Within TM, LiYI4 (lithium yttrium iodide) (C2/m, no. 12) (remark: doubtful: it includes the strain energy of another functional's geometry) is found to have an energy relative to the P2/m ordering of 39.44 meV/atom.
Within r2SCAN, Cs2CdPbO4 (cesium cadmium lead oxide) (P-1, no. 2) is found to have an energy relative to the P2/m ordering of -5.453 meV/atom.
Within SevenNet-0 (machine-learned potential), LaScPd2InGa (Cm, no. 8) is found to have an energy relative to the P2/m ordering of -1.159 meV/atom.
CoPtSe4 (cobalt platinum selenide) (P2/c, no. 13) was studied in HSE06 (remark: doubtful: it includes the strain energy of another functional's geometry), where its energy relative to the P2/m ordering equals -0.412 meV/atom.